Simulation summary

MnNiRuZn [P4mm] by r²SCAN -> colour CIELAB (L*) 81, colour CIELAB (a*) -1, colour CIELAB (b*) 6, colour CIELAB (C*) 6
SrMg₃Cu [P2₁/m] by r²SCAN -> colour CIELAB (L*) 89, colour CIELAB (a*) 0.00, colour CIELAB (b*) 2, colour CIELAB (C*) 2
Sr4PtAg [P4/mmm] by r²SCAN -> colour CIELAB (L*) 91, colour CIELAB (a*) -10, colour CIELAB (b*) 16, colour CIELAB (C*) 19
V₂W₃Mo₃ [Immm] by r²SCAN -> colour CIELAB (L*) 80, colour CIELAB (a*) 1, colour CIELAB (b*) 2, colour CIELAB (C*) 2
Y₂Pt₇Al₁₂ [P6̄] by r²SCAN -> colour CIELAB (L*) 77, colour CIELAB (a*) 0.00, colour CIELAB (b*) 3, colour CIELAB (C*) 3
FePd₂Pt₂ [I4/mmm] by r²SCAN -> colour CIELAB (L*) 87, colour CIELAB (a*) 0.00, colour CIELAB (b*) 4, colour CIELAB (C*) 4
Ir₇Si [Fm3̄m] by r²SCAN -> colour CIELAB (L*) 85, colour CIELAB (a*) 1, colour CIELAB (b*) -2, colour CIELAB (C*) 2
Tl₂Ta₂O₇ [Fd3̄m] by r²SCAN -> colour CIELAB (L*) 46, colour CIELAB (a*) -1, colour CIELAB (b*) -16, colour CIELAB (C*) 16
PtAuAl₂ [P4mm] by r²SCAN -> colour CIELAB (L*) 76, colour CIELAB (a*) 5, colour CIELAB (b*) 2, colour CIELAB (C*) 6
Mg2Co3P [P63/mmc] by r²SCAN -> colour CIELAB (L*) 77, colour CIELAB (a*) 1, colour CIELAB (b*) -1, colour CIELAB (C*) 1
CaPdAuSn [F4̄3m] by r²SCAN -> colour CIELAB (L*) 89, colour CIELAB (a*) -4, colour CIELAB (b*) 21, colour CIELAB (C*) 22
Sr2RhAg [P21/m] by r²SCAN -> colour CIELAB (L*) 76, colour CIELAB (a*) 0.00, colour CIELAB (b*) 2, colour CIELAB (C*) 2